Calculated properties

Compound & Symmetry & Case & Theory & Remark & Result \\
\hline
PoCl2 & Fm-3m, #225 & - & HISS & - & calculated band gap 0.00 eV \\
ordered Pb2SnSe2.5Te0.5 & P3m1, #156 & at p = 4 GPa & PBEsol & - & volume 26.6 Å³/atom \\
NbPtS2Se2 & Pm, #6 & - & rev-vdW-DF2 & - & density of states within about 0.2 eV of the Fermi level 0.522 states/eV per atom \\
ordered Mg0.75Hg0.25Te0.25Se0.75 & Imm2, #44 & - & PET-OMat-S (machine-learned potential) & - & shear modulus (Hill average) 14.00 GPa; Young's modulus (Hill average) 37.67 GPa; highest zone-centre vibration of the computed cell 291.9 cm⁻¹; energy relative to the R3m order 2.946 meV/atom; Poisson's ratio (Hill average) 0.345; longitudinal speed of sound in a polycrystal 3.634 km/s \\
ordered BeS0.5Te0.5 & Pmc21, #26 & - & MACE-MPA-0 (machine-learned potential) & - & shear modulus (Hill average) 43.18 GPa; Young's modulus (Hill average) 108.4 GPa; Poisson's ratio (Hill average) 0.256; longitudinal speed of sound in a polycrystal 5.817 km/s; transverse speed of sound in a polycrystal 3.334 km/s; elastic Debye temperature 413.3 K \\
Co3Pt2Cu2 & C2/m & - & HSE03 & - & calculated band gap 0.00 eV \\
CrAlF6 & Fm-3m, #225 & in the unit cell of MoAlF6 & r²SCAN & doubtful & hole mass (harmonic mean over directions) 4.335 m_e \\
Gd4SnPTe2 & Imma, #74 & C2/m ordering, 62% unlike pairs & PBEsol & - & magnetic moment 3.47 μB/atom \\